First-principles data

With DFT-PBEsol, we obtain for Bi1 Li1 S2 in P4/mmm (+2.25% biaxial strain in the (001) plane) a total energy per atom referenced to zero strain of 9.960 meV/atom and an avg. in-plane stress (+ = tension) of 3.151 GPa.
With SevenNet-0 (machine-learned potential), we obtain for Li3VO4 in Pmn21 (-1.6% uniaxial strain along [010]) a total energy per atom referenced to zero strain of 0.638 meV/atom and a longitudinal stress in uniaxial tension (+) or compression (−) of -1.131 GPa.
Calculations on GaInAsSb in R3m (+1.5% uniaxial strain along [0001]) with revTPSS yield a total energy per atom referenced to zero strain of 1.667 meV/atom and a longitudinal stress in uniaxial tension (+) or compression (−) of 1.386 GPa.
Calculations on ordered Ga$_{0.75}$Al$_{0.25}$P$_{0.5}$As$_{0.5}$ in Amm2 (+1.2% uniaxial strain along [010]) with PBEsol+D3(BJ) (remark: doubtful: it includes the strain energy of another functional's geometry) yield a total energy per atom referenced to zero strain of 4.238 meV/atom.
Calculations on Mn1 Sc1 V1 Zr1 in Pmmm (+2.25% shear strain between [100] and [010]) with SevenNet-l3i5 (machine-learned potential) (remark: not the ground state) yield a total energy per atom referenced to zero strain of 0.576 meV/atom and a shear stress of 0.470 GPa.
Calculations on ordered In$_{0.25}$Ga$_{0.5}$Al$_{0.25}$Sb in R3m (+1.5% biaxial strain in the (0001) plane) with PET-MAD-S 1.6 (machine-learned potential) yield a total energy per atom referenced to zero strain of 4.474 meV/atom and an avg. in-plane stress (+ = tension) of 1.501 GPa.
With PET-MAD-S 1.6 (machine-learned potential), we obtain for Al1 In1 O3 in R32 (-4.5% biaxial strain in the (0001) plane, other dimensions held) a total energy per atom referenced to zero strain of 81.15 meV/atom and an avg. in-plane stress (+ = tension) of -30.34 GPa.
Calculations on TaW3 in Ama2 (+0.75% uniaxial strain along [001]) with PET-OMat-S (machine-learned potential) yield a total energy per atom referenced to zero strain of 0.665 meV/atom and a longitudinal stress in uniaxial tension (+) or compression (−) of 1.815 GPa.